Simulation summary

TASK on r²SCAN geometries run on Zn2SnO4 (P4122) with 6.25% Sb substitution for Zn (1.5×10²¹ cm⁻³), periodically repeated neutral dopants, site with 4 O neighbors and point symmetry 2, r2SCAN lattice constants of the pristine host, no SOC (remark: not checked against measurements) finished: valence-band shift ΔEv relative to the undoped crystal, aligned at the host cores = -0.059 eV, remaining spectral weight at the top of the valence band = 95 %, Sb character of the VBM = 0.1 %, ΔEC on doping (host-core aligned) = 0.392 eV, remaining spectral weight at the bottom of the conduction band = 69 %, Sb contribution to the conduction band minimum = 7.5 %
PBEsol on HSE06 geometries run on monoclinic zirconium dioxide, gallium–carbon defect pair (Ga_Zr–C_O), charge 0, spin 1/2, on the O site with 3 Zr at a mean 2.09 Å, about C1 symmetry, nucleus: O with 3 Zr at 2.10 to 2.19 Å, 2.77 Å from the atom with the most spin (remark: this charge is never the stable one) finished: a_iso(¹⁷O) = -10.6 MHz, anisotropic ¹⁷O hyperfine coupling constant b (A∥ = a + 2b) = -6.23 MHz, nuclear quadrupole coupling constant of ¹⁷O = 0.36 MHz, atomic spin population (Voronoi partitioning) = 0.043 electrons
B2GP-PLYP-D3(BJ)//ωB97X-D3(BJ) run on gas-phase ion-pair formation e⁻ + BMe3(PMe3) → BMe2(PMe3)⁺ + CH3⁻ + e⁻ (remark: not checked against measurements) finished: thermochemical threshold Eth(0 K) = 8.31 eV
DD-PBE0 on HSE06 geometries run on baddeleyite-type hafnia, yttrium–tantalum defect pair (Y_Hf–Ta_Hf), charge -1, spin 1/2, about C1 symmetry, nucleus: Ta with 7 O at 2.00 to 2.24 Å, part of the defect and with the most spin (remark: transition-metal guests' couplings missed their lab check; the orbital term is left out, and may be large; the isotropic part lacks core polarization) finished: dipolar hyperfine coupling constant of ¹⁸¹Ta (T in A∥ = a_iso + 2T) = -70.9 MHz
HSE06 hybrid DFT run on ordered In0.25Al0.75P (P-43m, cubic), substitutional titanium impurity at the indium site, ordered phase of the alloy (remark: this method missed its lab check on levels) finished: photoluminescence linewidth at 300 K for recombination of a conduction-band electron with the defect in charge state +1 = 0.27 eV
LAK on r²SCAN geometries run on amorphous Ga-Zn oxide (Ga:Zn = 5:1), O atom (bonded to 3 Ga; to 4 Ga without the defect; 3.94 Å from the defect) at two interstitial H from a split H2 (charge 0; as one H on metal and a hydroxyl; the metals nearest to either H are Ga at 1.6 Å, Ga at 2.4 Å, Ga at 2.5 Å, Zn at 2.8 Å and Ga at 3.0 Å) (remark: such values missed their lab check; a learned potential made the glass) finished: C_Q (e²qQ/h) of ¹⁷O = 4.01 MHz
r²SCAN on HSE06 geometries run on rutile titanium dioxide (P42/mnm, tetragonal), substitutional manganese impurity at the titanium site, charge -1, spin 2, about D2h symmetry, nucleus: O with 2 Ti at 1.86 to 1.87 Å and 1 Mn at 2.09 Å, 2.09 Å from the atom with the most spin, mean of 2 alike (remark: in a test radical the isotropic part was over 25% off the all-electron value) finished: a_iso(¹⁷O) = -13.5 MHz, anisotropic ¹⁷O hyperfine coupling constant b (A∥ = a + 2b) = -0.69 MHz
r2SCAN meta-GGA run on gold (Au) (Fm-3m, cubic), vacancy–zinc defect pair (V_Au–Zn_Au), lowest-energy structure on the migration pathway (remark: a rival form or path lies close; the same calculation in PBEsol missed its lab check) finished: algebraically smallest eigenvalue of Pij, the elastic dipole tensor (positive if the crystal expands) = -10.6 eV, P2, elastic dipole tensor eigenvalue with P1 ≤ P2 ≤ P3 (positive for expansion) = -10.4 eV, highest principal component of the elastic dipole tensor, P_max (positive for expansion of the host) = -10.4 eV
optB88-vdW//rev-vdW-DF2 run on reaction N2H4* → 2 NH2* on Rh(111) precovered with 1.9 (MeCp) per nm², slab area 1.57 × 10⁻¹⁴ cm² per cell (remark: the same calculation in rev-vdW-DF2 missed its lab check on clean surfaces' barriers; the clean surface's cell may differ in width) finished: difference in gas-referenced transition-state energy between the covered and clean surfaces (covered − clean) = 0.38 eV
ωB97X-D3(BJ) run on transition state of the gas-phase protolysis Ir(CH2CHCHCH2)Cp + N2H4 → Ir(CH2CHCHCH2)(NH2NH) + CpH, on the S = 0 spin surface finished: Ir···C separation in the bond undergoing cleavage = 2.37 Å, Mayer bond order of the breaking Ir–C bond = 0.84, H···N separation in the bond undergoing cleavage = 1.30 Å, Mayer bond order of the breaking H–N bond = 0.37, d(Ir–N) of the forming bond = 2.08 Å, Mayer's bond order for the nascent iridium-nitrogen bond = 0.95
r2SCAN meta-GGA run on amorphous GaZnO_x (Ga/Zn = 1/2), Zn atom (bonded to 3 O; 2.12 Å from the defect) at an O vacancy holding one H (charge +1; as H on metal; the missing O was bonded to 4 Zn; nearest metals Zn at 1.7 Å, Zn at 1.9 Å, Zn at 2.1 Å, Zn at 2.4 Å and Zn at 3.4 Å) (remark: such values missed their lab check; a learned potential made the glass) finished: ⁶⁷Zn quadrupolar coupling constant C_Q = 46.1 MHz, electric field gradient asymmetry parameter = 0.55
r²SCAN molecular dynamics run on AlN(10-10) with every top-layer Al capped by one OH group and every top-layer N capped by one H, recoil ejection of NH from the surface, single 10.84 eV recoil event, entire NH fragment knocked perpendicularly away from the surface, initially held by 3 N–Al bonds with its N atom 2.25 Å lower than the highest atom, lateral cell area 0.93 nm², 0 K finished: mag. moment on the NH (atomic spheres, 4.67 fs) = 0.00 μ_B, mag. moment on the NH (atomic spheres, 10.19 fs) = 0.00 μ_B, mag. moment on the NH (atomic spheres, 17.66 fs) = 0.38 μ_B, mag. moment on the NH (atomic spheres, 28.11 fs) = 0.99 μ_B, mag. moment on the NH (atomic spheres, 42.34 fs) = 1.07 μ_B, mag. moment on the NH (atomic spheres, 61.73 fs) = 1.16 μ_B
harmonic transition-state theory on RPBE//rev-vdW-DF2 run on the reaction Al(CH3)2ClI* → Al(CH3)ClI* + CH3* on Al/Cu-terminated θ-CuAl2(101) (remark: an earlier saddle may be higher) finished: log10 of the forward rate constant in s⁻¹ at 200 °C = 5.6, log10 of the forward rate constant in s⁻¹ at 300 °C = 6.9, log10 of the forward rate constant in s⁻¹ at 400 °C = 7.8, log₁₀(k_−1/s⁻¹), reverse step, per site with θ = 1 for each reacting adsorbate, T = 300 °C = 4.5
r2SCAN meta-GGA run on amorphous InGaO_x (In/Ga = 3/1), O atom (bonded to 4 In; 3.62 Å from the defect) at interstitial H (charge -1; as a hydroxyl; nearest metals In at 2.6 Å, In at 2.6 Å, In at 2.7 Å, In at 2.7 Å and In at 3.1 Å) (remark: such values missed their lab check; a learned potential made the glass; metals trap two of the electrons, and in HSE06 such forms are almost never as stable as charge +1; includes a lasting rearrangement of the glass) finished: C_Q (e²qQ/h) of ¹⁷O = 1.97 MHz, electric field gradient asymmetry parameter = 0.58
r2SCAN meta-GGA run on α-Al2O3 (R-3c), C on Al's site next to Y on Al's site, charge +2, C1 symmetry, local vibrational mode: the 2nd highest of 3 (remark: its lab check passed, but had no case like this) finished: ¹²C→¹³C isotope shift of the harmonic frequency for the defect's C atom = -40.9 1/cm
r²SCAN ΔSCF on r²SCAN+rVV10 geometries run on clean Ta(110), surface Ta atom (bonded to 10 Ta, and to N and F of the adsorbate; 0.2 Å above the adsorbate-free surface's top heavy atom) beside reacted NF3 (split into N (on Ta) and 3 × F (on Ta)), at a coverage of 0.81/nm² (remark: its lab check passed, but had no case like this; other products may be lower) finished: Ta 4f7/2 BE (vs. EF, one-point calibration to experiment) = 22.47 eV, EB(Ta 4f7/2) − EB(substrate Ta 4f7/2) = 0.91 eV, Ta 4f7/2 initial-state shift vs. the substrate line = 0.94 eV, final-state term of ΔEB(Ta 4f7/2) relative to the substrate peak = -0.03 eV